Calculated properties

Compound; Symmetry; Theory; Average electron effective mass [mₑ]
CsKSeS; P3m1; DFT (PBEsol); 0.41
Zn4BeS3Se2; R3m, No. 160; vdW-DF2; 0.13